Computed values

Measurements on ZrO2 (cubic, Fm-3m) at ambient pressure find a refractive index of 2.166 (single crystal, at 550 nm, bulk material).
Task: estimate the HSE06+BSE result for rutile-type zirconium(IV) oxide (P4₂/mnm) (at 2 GPa).
Answer: binding energy E_bind of the lowest momentum-direct exciton 0.394 eV and refractive index at λ = 589 nm from the Bethe–Salpeter equation 2.270

Task: estimate the PET-OMAD-S (machine-learned potential) result for AgAu₅In intermetallic (Cm).
Answer: bulk modulus 135 GPa

Task: estimate the PBEsol result for NbNi₃ intermetallic (P6₃/mmc).
Answer: DOS near EF (about ±0.2 eV) 0.562 states/eV per atom, Voigt–Reuss–Hill shear modulus 101.8 GPa, VRH-averaged elastic modulus E 266.9 GPa, single-crystal elastic constant C11 407.6 GPa, single-crystal elastic constant C12 162.1 GPa and single-crystal elastic constant C13 143.0 GPa

Q: What does r2SCAN give for MoCuAl₄ intermetallic (I4/mmm)?
A: The atomic volume is 17.5 Å^3/atom.

Task: estimate the PBEsol result for IrIn₆ intermetallic (P4/mmm) (at 2 GPa).
Answer: atomic volume 22.9 Å^3/atom

Q: What does PBEsol give for Al₃P₂As (P3m1)?
A: The conduction-band effective mass is 0.32 m_e.

Task: estimate the r2SCAN result for FeNi₃Al₄ intermetallic (P4/mmm) (-2.4% biaxial strain in the (100) plane).
Answer: atomic volume 11.5 Å^3/atom

Q: What does r2SCAN give for the lanthanum yttrium oxide LaYO₄ (Cm)?
A: The calculated VBM–CBM gap is 4.11 eV.

Q: What does rigid-ion Morse (force field) give for beta-Al2TiO5 (Cmcm) (-1.2% uniaxial strain along [010]) (remark: doubtful: it relaxed to a cell whose proportions differ from the given one's by over 8%)?
A: The atomic volume is 10.2 Å^3/atom.

Task: estimate the PBEsol result for YSc3In2N6 (P2/m).
Answer: bulk modulus 190 GPa

Q: What does MACE-MPA-0 (machine-learned potential) give for ordered PbSe₀.₂₅Te₀.₇₅ (Pmmm)?
A: The formation energy per atom is -0.45 eV per atom.

Q: What does PBEsol give for TaNiCo₄ intermetallic (F4̄3m)?
A: The single-crystal elastic constant C44 is 102.0 GPa, the highest Γ-point phonon frequency of the simulation cell is 425.6 cm⁻¹, the maximum spin magnetic moment on a single atom is 0.966 Bohr magnetons, the Poisson's ratio from the Hill-averaged bulk and shear moduli is 0.315, the isotropic aggregate VP is 5.690 km s⁻¹ and the aggregate shear-wave velocity VS is 2.958 km s⁻¹.